Simulation summary

Compound & Space group & System & Method & Remark & Result \\
\hline
Mg6SSe5 & C2/m & - & GAM & doubtful & mean electron effective mass 0.30 m_e \\
Ca4FeO5(100) & I4/m, No. 87 & 3.7 Å slab & GGA-PBEsol & - & surface energy 0.90 J/m2 \\
AsSU & P4/nmm, No. 129 & neutral hydrogen in an interstitial position, 24-atom simulation cell, with respect to the elemental phases & LDA & - & formation energy 0.61 eV \\
As4Ga8N3Sb & P3m1, No. 156 & - & r²SCAN & - & formation energy -0.10 eV/atom \\
Ti2TaWCo8Ni4 & Fmm2 & - & r²SCAN & doubtful & volume 11.5 Å³/atom \\
MnWO4 & Cmcm & neutral Mn interstitial, 36-atom cell & GGA-PBEsol & not the ground state & calculated gap between filled and empty levels 0.174 eV \\
AgCu4Sn & F-43m & neutral Ag vacancy, 24-atom cell, from the pure elements & MS-PBEl & doubtful: it includes the strain energy of another functional's geometry & formation energy 0.90 eV \\
AlMoV2 & Ama2, No. 40 & - & HSE & - & calculated band gap 0.00 eV \\